First-principles data

Zn$_{3}$Ca$_{2}$O$_{5}$ (space group R$\bar{3}$m, rhombohedral) by DFT-PBEsol → C$_{33}$ 246.6 GPa, C$_{44}$ 53.26 GPa, Poisson's ratio ν$_{H}$ in the Hill approximation 0.352, longitudinal sound speed in the polycrystalline material 6.396 km s⁻¹, transverse wave speed c$_{T}$ in a polycrystalline solid 3.057 km s⁻¹, θ$_{D}$ from the mean sound velocity 458.6 K